Simulation summary

Crystal & Symmetry & Case & Functional & Result \\
\hline
hafnium zirconium carbide HfZrC$_{2}$ & #166 & - & PBEsol & density of states within about 0.4 eV of the Fermi energy 0.154 states/eV per atom \\
strontium silver gold phosphide Sr$_{2}$AgAuP$_{2}$ & #187 & neutral vacancy on the Ag sublattice (V$_{Ag}$), 24 atoms per supercell & PBE & density of states within about 0.4 eV of the Fermi energy 0.136 states/eV per atom \\
Au$_{3}$Ag intermetallic & #12 & neutral O interstitial (O$_{i}$), 36 atoms per supercell & PBEsol & density of states within about 0.4 eV of the Fermi energy 0.289 states/eV per atom \\
LiMg$_{2}$Pt intermetallic & #225 & - & PBEsol & density of states within about 0.4 eV of the Fermi energy 0.342 states/eV per atom \\
Ni4Si3Ge & Pm & - & PBEsol & density of states within about 0.4 eV of the Fermi energy 0.299 states/eV per atom \\
indium gallium phosphide InGaP$_{2}$ & #166 & - & r2SCAN+D3(BJ) & density of states within about 0.4 eV of the Fermi energy 0.422 states/eV per atom \\
pyrite-type platinum diantimonide & #205 & Si-on-Sb substitution (Si$_{Sb}$), 1 out of 32 & PBE & density of states within about 0.4 eV of the Fermi energy 0.214 states/eV per atom \\
TaNbRu$_{6}$ intermetallic & #123 & - & r2SCAN+rVV10 & density of states within about 0.4 eV of the Fermi energy 1.077 states/eV per atom \\
A7 antimony & - & neutral B interstitial (B$_{i}$), 32 atoms per supercell & PBE+D4 & density of states within about 0.4 eV of the Fermi energy 0.339 states/eV per atom \\
B2 ZrRu & Pm-3m & - & PBE & density of states within about 0.4 eV of the Fermi energy 0.369 states/eV per atom; Drude ħω_p (rms average over x, y and z) 4.688 eV; orientationally averaged ρλ figure of merit 17.07 10⁻¹⁶ Ω m² \\
Ge3 Si2 Sn1 & #156 & vanadium-on-Sn substitution, 1 out of 4 & r2SCAN & density of states within about 0.4 eV of the Fermi energy 0.163 states/eV per atom; near-E$_{F}$ spin polarization 31.80 %; net spin magnetic moment per cell 1.423 μ_B; largest atomic spin magnetic moment 1.599 μ_B \\
tantalum niobium vanadium carbide Ta$_{4}$NbVC$_{4}$ & #12 & - & PBE & density of states within about 0.4 eV of the Fermi energy 0.383 states/eV per atom \\